Simulation summary

According to transition-state theory on rev-vdW-DF2//r2SCAN+rVV10, the etch step *Ta + *F → TaF(g) (the Ta is an adatom, and takes F from the terrace) on Ta(110) with its terrace covered by 0.8 F per nm² (1.23 nm² slab cell) (remark: not checked against measurements; a higher saddle may lie on the way; its electronic state is in doubt; the products lie above the transition state) has a log10 of the rate coefficient for barrier crossing in s⁻¹ at 25 °C of 0.8, a log10 of the rate coefficient for barrier crossing in s⁻¹ at 250 °C of 6.1 and a log10 of the rate coefficient for barrier crossing in s⁻¹ at 600 °C of 8.9. According to transition-state theory on rev-vdW-DF2//r2SCAN+rVV10, the reaction Ge-H* + BCl3 → Ge-Cl* + BHCl2 (ligand's swap with surface hydrogen) on H-saturated Ge(100)-(2×1) dimer surface, one H per dimer atom (in-plane supercell area 1.28 nm²) (remark: not checked against measurements) has a log10 k_ads→TS (k in s⁻¹) at 300 °C of 9.1 and a log10 k_ads→TS (k in s⁻¹) at 400 °C of 9.6. At the transition-state theory on HSE06-D3(BJ)//r2SCAN+rVV10 level, the reaction SnH3* → SnH2* + H* (decomposition of an adsorbed fragment; the group's H moves to a surface Si atom that is three or more bonds from its site, and its Sn atom bonds to a surface Si atom that is two bonds from its site) at the two atoms of one dimer (Si-SnH3 and Si-H) on clean Si(001)-(2×1) apart from the reaction site (in-plane supercell area 2.36 nm²) (remark: r2SCAN+rVV10 missed its lab check on barriers; a state with two lone dangling bonds may have a lower, spin-polarized form) shows a log10 of the rate coefficient for crossing the barrier, in s⁻¹, at 400 °C of 10.7, a log10 of the rate coefficient for crossing the barrier, in s⁻¹, at 600 °C of 11.0, a log10 of the rate coefficient for crossing the barrier, in s⁻¹, at 800 °C of 11.2 and a log10 of the rate coefficient for crossing the barrier, in s⁻¹, at 1000 °C of 11.3. According to transition-state theory on RPBE//r2SCAN+rVV10, the reaction CH3* + H* → CH4(g) (recombinative desorption) at two bonded surface atoms (B-CH3 and N-H) on otherwise clean GaN(10-10) (1.32 nm² cell) (remark: r2SCAN+rVV10 missed its lab check on barriers) has a log10 of the rate coefficient for crossing the barrier, in s⁻¹, at 700 °C of 3.6, a log10 of the rate coefficient for crossing the barrier, in s⁻¹, at 900 °C of 5.3 and a log10 of the rate coefficient for crossing the barrier, in s⁻¹, at 1100 °C of 6.5. According to transition-state theory on HSE06-D3(BJ)//r2SCAN+rVV10 with a ωB97M-V cluster correction, the etch step (*O)2SiCl2 + HCl(g) + H2O(g) → (*O)SiCl3 + *OH + H2O(g) (HCl breaking the Si-O back bond, with H2O as the proton's relay; once the site has reacted with 1 HCl) on α-cristobalite SiO2(101) surface with a coverage of 4.9 Cl/nm² (A_cell = 1.63 nm²) (remark: r2SCAN+rVV10 missed its lab check on barriers) has a log10 of the elementary-step rate constant in s⁻¹ from the adsorbed state at T = 25 °C of -19.4, a log10 of the elementary-step rate constant in s⁻¹ from the adsorbed state at T = 250 °C of -7.1 and a log10 of the elementary-step rate constant in s⁻¹ from the adsorbed state at T = 600 °C of -0.6. At the transition-state theory on r2SCAN+rVV10 level, the reaction BH3(g) → BH2* + H* (dissociative adsorption) at two bonded surface atoms (bare C and bare C) on (110) surface of diamond covered with hydrogen except at the reaction site (in-plane supercell area 1.07 nm²) (remark: this method missed its lab check on barriers) shows a log10 k_ads→TS (k in s⁻¹) at 700 °C of 12.1, a log10 k_ads→TS (k in s⁻¹) at 900 °C of 12.2 and a log10 k_ads→TS (k in s⁻¹) at 1100 °C of 12.3. According to transition-state theory on HSE06-D3(BJ)//r2SCAN+rVV10, the reaction CH3* + H* → CH4(g) (recombinative desorption) at two bonded surface atoms (In-CH3 and As-H) on otherwise uncovered (110) surface of GaAs (in-plane supercell area 1.35 nm²) (remark: r2SCAN+rVV10 missed its lab check on barriers; a higher saddle may lie on the way) has a log10 of the rate coefficient for crossing the barrier, in s⁻¹, at 400 °C of 1.0, a log10 of the rate coefficient for crossing the barrier, in s⁻¹, at 550 °C of 3.2 and a log10 of the rate coefficient for crossing the barrier, in s⁻¹, at 700 °C of 4.7. At the transition-state theory on rev-vdW-DF2//r2SCAN+rVV10 level, the reaction O-H* + AlMe3 → O-AlMe2* + CH4 (first ligand exchange) on hydroxylated β-Ga2O3(010), with 5.8 terminal OH and 5.8 bridging OH per nm² (1.37 nm² cell) (remark: r2SCAN+rVV10 missed its lab check on barriers) shows a log10 k_ads→TS (k in s⁻¹) at 100 °C of 7.9, a log10 k_ads→TS (k in s⁻¹) at 200 °C of 9.0, a log10 k_ads→TS (k in s⁻¹) at 300 °C of 9.8 and a log10 k_ads→TS (k in s⁻¹) at 400 °C of 10.3.